* wurtzite-structure Al₀.₆₇Sc₀.₃₃N with 4.17% of its cation sites occupied by Lu, stress-free, one quasi-random Al30Sc16Lu2N48 cell: r2SCAN+rVV10 (remark: this method missed its lab check) high-frequency dielectric constant perpendicular to the c axis 5.07, high-frequency dielectric constant parallel to the c axis 5.31
* wurtzite Al₀.₆₇Sc₀.₃₃N alloyed with Zn and Ti at 8.33% and 8.33% of the cation sites, respectively, stress-free, one quasi-random Al24Sc16Ti4Zn4N48 cell: DFT-HSE06 (remark: the same calculation in r2SCAN+rVV10 missed its lab check) high-frequency dielectric constant perpendicular to the c axis 5.13, high-frequency dielectric constant parallel to the c axis 5.46
* wurtzite Al0.75Sc0.25N with Lu on 2.08% of the cation sites, stress-free, one quasi-random Al35Sc12LuN48 cell: DFT-PBEsol (remark: the same calculation in r2SCAN+rVV10 missed its lab check) high-frequency dielectric constant perpendicular to the c axis 5.27, high-frequency dielectric constant parallel to the c axis 5.53
* wurtzite AlN with 33.3% Sc on the cation sublattice, the Sc atoms occupying only every other basal plane, stress-free, Al32Sc16N48 cell: DFT-HSE06 (remark: the same calculation in r2SCAN+rVV10 missed its lab check) high-frequency dielectric constant perpendicular to the c axis 4.79, high-frequency dielectric constant parallel to the c axis 4.86
* wurtzite AlN with Mg on 16.7% of the cation sites and Ta on 8.33% of the cation sites, (0001) film at +2% biaxial strain, one quasi-random Al36Mg8Ta4N48 cell: DFT-PBEsol (remark: the same calculation in r2SCAN+rVV10 missed its lab check) high-frequency dielectric constant perpendicular to the c axis 5.03, high-frequency dielectric constant parallel to the c axis 5.35
* wurtzite AlN alloyed with Zn and Ti at 16.7% and 16.7% of the cation sites, respectively, (0001) film at +1% biaxial strain, one quasi-random Al32Zn8Ti8N48 cell: r2SCAN+rVV10 (remark: this method missed its lab check) high-frequency dielectric constant perpendicular to the c axis 5.30, high-frequency dielectric constant parallel to the c axis 5.62
* wurtzite AlN alloyed with Be and Hf at 16.7% and 16.7% of the cation sites, respectively, stress-free, one quasi-random Al32Be8Hf8N48 cell: DFT (LDA) (remark: the same calculation in r2SCAN+rVV10 missed its lab check) high-frequency dielectric constant perpendicular to the c axis 5.28, high-frequency dielectric constant parallel to the c axis 5.55
* wurtzite GaN with Nd on 4.17% of the cation sites, stress-free, one quasi-random Ga46Nd2N48 cell: DFT-PBEsol (remark: the same calculation in r2SCAN+rVV10 missed its lab check) high-frequency dielectric constant perpendicular to the c axis 6.07, high-frequency dielectric constant parallel to the c axis 6.23
* wurtzite AlN with Zn on 8.33% of the cation sites and Si on 8.33% of the cation sites, stress-free, one quasi-random Al40Zn4Si4N48 cell: DFT-PBEsol (remark: the same calculation in r2SCAN+rVV10 missed its lab check) high-frequency dielectric constant perpendicular to the c axis 4.70, high-frequency dielectric constant parallel to the c axis 4.96
* wurtzite GaN alloyed with Mg and Zr at 25% and 25% of the cation sites, respectively, stress-free, one quasi-random Ga24Mg12Zr12N48 cell: DFT-r2SCAN (remark: the same calculation in r2SCAN+rVV10 missed its lab check) high-frequency dielectric constant perpendicular to the c axis 5.78, high-frequency dielectric constant parallel to the c axis 5.96
* In-substituted wurtzite Zn₀.₆₇Mg₀.₃₃O (cation-site fraction 8.33%) with compensating cation vacancies (cation-site fraction 4.17%), stress-free, one quasi-random Zn26Mg16In4O48 cell: DFT-HSE06 (remark: the same calculation in r2SCAN+rVV10 missed its lab check) high-frequency dielectric constant perpendicular to the c axis 3.34, high-frequency dielectric constant parallel to the c axis 3.41
* wurtzite AlN with Zn on 16.7% of the cation sites and Hf on 16.7% of the cation sites, stress-free, one quasi-random Al32Zn8Hf8N48 cell: DFT-HSE06 (remark: the same calculation in r2SCAN+rVV10 missed its lab check) high-frequency dielectric constant perpendicular to the c axis 4.83, high-frequency dielectric constant parallel to the c axis 5.04
* wurtzite AlN with Sc on 16.7% of the cation sites, (0001) film at 0% biaxial strain, one quasi-random Al40Sc8N48 cell: r2SCAN+rVV10 (remark: this method missed its lab check) high-frequency dielectric constant perpendicular to the c axis 4.59, high-frequency dielectric constant parallel to the c axis 4.81
* wurtzite Al₀.₇₅Sc₀.₂₅N alloyed with Ca and Zr at 8.33% and 8.33% of the cation sites, respectively, stress-free, one quasi-random Al28Sc12Zr4Ca4N48 cell: DFT-HSE06 (remark: the same calculation in r2SCAN+rVV10 missed its lab check) high-frequency dielectric constant perpendicular to the c axis 4.92, high-frequency dielectric constant parallel to the c axis 5.15
* wurtzite-structure GaN with 8.33% of its cation sites occupied by Dy, stress-free, one quasi-random Ga44Dy4N48 cell: DFT-r2SCAN (remark: the same calculation in r2SCAN+rVV10 missed its lab check) high-frequency dielectric constant perpendicular to the c axis 5.60, high-frequency dielectric constant parallel to the c axis 5.74
* Hf-substituted wurtzite Zn₀.₆₇Mg₀.₃₃O (cation-site fraction 2.08%) with compensating cation vacancies (cation-site fraction 2.08%), stress-free, one quasi-random Zn30Mg16HfO48 cell: DFT-PBEsol (remark: the same calculation in r2SCAN+rVV10 missed its lab check) high-frequency dielectric constant perpendicular to the c axis 4.06, high-frequency dielectric constant parallel to the c axis 4.16